Computed values

With r2SCAN+rVV10, we obtain for copper (100) surface, bare before adsorption, with 1.0 × 10¹⁴ Cl atoms/cm² adsorbed (periodic surface cell, 1.01 nm² in area) (remark: from a provisional projection) a ⟨ICOHP⟩ of Cl–Cu bonds, added Cl bound to 4 Cu of -0.91 eV and a ⟨ICOBI⟩(Cl–Cu), added Cl, CN_Cu = 4 of 0.12.